Crystal & Space group & Case & Method & Mean distance to the nearest neighbour [Å] & Distance between the film's outermost nuclei [Å] & Shortest distance between two atoms [Å] \\
\hline
LiP5 & Pna21 & (100) surface, 15.7 Å film & PBE & 2.269 & 14.45 & 2.190 \\